DFT (PBEsol) gives Cd3MnTe4 (space group R3m, No. 160) a computed bandgap of 0.33 eV.
DFT-LDA gives Cs2NaNF6 (space group Fm-3m) a computed bandgap of 2.81 eV.
r2SCAN meta-GGA predicts that As3Mn4Ru8Sb (space group Pm-3m, No. 221) (uniaxial strain ε = -0.75% along [001]) has a computed bandgap of 0.00 eV.
HSE06 hybrid DFT gives CoNi5O8 (space group F-43m, No. 216) ((111) biaxial strain, ε = +2%) (remark: doubtful) a computed bandgap of 0.00 eV.
M08-HX predicts that ScInTe3 (space group Cmc21) (-4.5% uniaxial strain along [100]) has a computed bandgap of 3.30 eV.
mTASK predicts that Au2S4SiZn (space group I-4, No. 82) has a computed bandgap of 1.88 eV.
SCAN+rVV10 predicts that CaF6Te (space group C2/m, No. 12) has a computed bandgap of 4.78 eV.
rSCAN gives CdCrI6Tl (space group P312, No. 149) a computed bandgap of 1.10 eV.
HSE06 hybrid DFT gives PbZn2O3 (space group Immm) (on the lattice of BaZn2O3) a computed bandgap of 2.67 eV.
DFT (PBEsol) predicts that BiCs2I6In (space group R3, No. 146) (remark: doubtful: the cell's symmetry or starting geometry may have kept it from a lower structure) has a computed bandgap of 0.45 eV.
rVV10 gives Ge2MoV2 (space group P4/mbm, No. 127) ((110) biaxial strain, ε = +2%) a computed bandgap of 0.00 eV.
B3PW91 predicts that rhombohedral KNbO3 (space group R3m, No. 160) ((10-10) biaxial strain, ε = -2%) has a computed bandgap of 3.27 eV.